[r2SCAN] ScInGa3AlN6 [Cm] (remark: doubtful: it includes the strain energy of another functional's geometry): In2Ga3AlN6–Sc2Ga3AlN6 mixing energy (Cm endmembers as reference) = -8.819 meV/atom